Calculated properties

Task: estimate the r2SCAN shifted to the HSE06 gap result for CsHo(SeO4)2 (P-3).
Answer: refractive index at 589 nm (across c) 1.62 and refractive index at 589 nm (along c) 1.64

Q: What does r2SCAN shifted to the HSE06 gap give for Y4O4S3 (Amm2, #38)?
A: The refractive index at 589 nm (along a) is 2.78, the refractive index at 589 nm (along b) is 2.25 and the refractive index at 589 nm (along c) is 2.15.